First-principles data

InGa<sub>3</sub>PBi<sub>3</sub> in P3m1 by DFT (r2SCAN) → mass per unit volume 6.693 g/cm³, mean nearest-neighbor separation 2.661 Å, lattice parameter a 4.389 Å, lattice constant c 14.61 Å, mean bond length between the Bi site and its 4 nearest neighbours 2.753 Å